Simulation summary

Q: What does RPBE//rev-vdW-DF2 give for CHCH(CH)O(a) → CHCH(C)O(a) + H(a) on the Ir(211) facet?
A: The activation barrier from the adsorbed reactant is 0.73 eV.

Task: estimate the r²SCAN result for Al at the Σ7 (321)[-111] symmetric tilt grain boundary in fcc Cu (substituting for Cu 1.1 Å from the boundary plane, one solute atom per 0.96 nm²) (remark: this method missed its lab check).
Answer: segregation energy from a substitutional site in bulk Cu (negative if bound) -0.03 eV

Task: estimate the HSE result for Ga-site Cr (Cr$_{Ga}$) in zinc-blende gallium monoarsenide in F$\bar{4}$3m, cubic (remark: this method missed its lab check).
Answer: lowest stable charge -1 e

Task: estimate the binary-encounter-Bethe (BEB) theory on Hartree-Fock orbitals with an ωB97M-V threshold result for gaseous Htfac (name: trifluoroacetylacetone (enol)) (remark: not checked against measurements).
Answer: electron-impact ionization rate coefficient (Maxwellian electrons, kT = 2 eV) 1.4e-16 m³/s, electron-impact ionization rate coefficient (Maxwellian electrons, kT = 3 eV) 1.3e-15 m³/s, electron-impact ionization rate coefficient (Maxwellian electrons, kT = 5 eV) 1e-14 m³/s and electron-impact ionization rate coefficient (Maxwellian electrons, kT = 10 eV) 6.7e-14 m³/s

Task: estimate the r²SCAN + T-matrix and Boltzmann transport result for Gd on Si's site in 3C-SiC in F-43m (charge -1, no free-carrier scattering, 1e20 defects/cm³) (remark: this method missed its lab check on dopants that give free carriers; the defect's scattering is probably a little low).
Answer: mean phonon-defect scattering rate (2 THz) 4.9 ns⁻¹, mean phonon-defect scattering rate (3 THz) 420 ns⁻¹, mean phonon-defect scattering rate (4 THz) 230 ns⁻¹, mean phonon-defect scattering rate (6 THz) 74 ns⁻¹, mean phonon-defect scattering rate (8 THz) 100 ns⁻¹ and mean phonon-defect scattering rate (12 THz) 74 ns⁻¹

Q: What does r²SCAN give for a suspended (100)-oriented film, 1.24 nm in thickness, of CoSi$_{2}$ (cobalt disilicide) in Fm$\bar{3}$m, cubic (9-atomic-layer slab, Si termination on both surfaces, ordered H overlayer adsorbed on the upper one at a coverage of 7.1 atoms/nm², 300 K, current ∥ [001]) (remark: not checked against measurements)?
A: The ballistic conductance per width is 12.5 G₀/nm, the ballistic conductance per cross-sectional area is 0.780 ×10¹⁵ S/m², the ratio to the bulk's ballistic conductance per area is 0.984, the ratio to the bulk's conductivity (at the same constant relaxation time) is 0.769 and the ratio to the clean film's ballistic conductance (along the same crystal direction) is 0.853.

Q: What does rev-vdW-DF2 give for cyclo[CH$_{2}$CH$_{2}$CHCHCH$_{2}$CHCHCH](ads) on IrAl(110), Al/Ir-terminated?
A: The net Bader charge on the adsorbate is -0.84 e, the work function change on adsorption (one adsorbate per 1.02 nm²) is -1.18 eV and the highest harmonic wavenumber of the adsorbate is 2990 cm-1.

Q: What does r²SCAN+rVV10 give for rutile-structured TiO$_{2}$ with Ti-site co-substitution of 2 Mg and 4 Ta per 12-f.u. supercell (lowest arrangement found, stress-free, space group Cmmm) (remark: not checked against measurements)?
A: The largest displacement of O from its ideal site is 0.10 Å.

Task: estimate the ωB97M-V/SMD//B3LYP-D4 result for the first intermediate in the aqueous oxidation of the Si-Si bond of SiF-Si across the dimer of a nine-atom cage cut from Si(100) and capped with H (a cluster model of silicon) by HO2⁻ (3 further explicit waters, etchant at 1 mol/L, multistep oxidation; at this point: adduct).
Answer: Si-Si Wiberg bond order (bond to the leaving group) 0.89, intrinsic atomic orbital charge on the central Si 0.79 e, intrinsic atomic orbital charge on the leaving Si -0.01 e and Si-O Wiberg bond order (new bond) 0.69

Q: What does ωB97M-V//ωB97X-D3(BJ) give for the reaction AlH(SH)(g) + e⁻ → Al(SH)⁺(g) + H⁻(g) + e⁻ (remark: not checked against measurements)?
A: The thermochemical threshold energy at 0 K is 9.43 eV.

Task: estimate the PBEsol on r²SCAN geometries result for the intrinsic stacking fault on (111) in a random diamond-cubic Ge0.833Sn0.167 alloy (without segregation) (remark: the same calculation in r2SCAN missed its lab check).
Answer: fault energy 64.6 mJ/m²

Q: What does r²SCAN give for a suspended (110)-oriented film, 4.01 nm in thickness, of Mo (molybdenum) in Im$\bar{3}$m, cubic (18-layer slab)?
A: The density of states at the Fermi level is 0.602 states/(eV atom).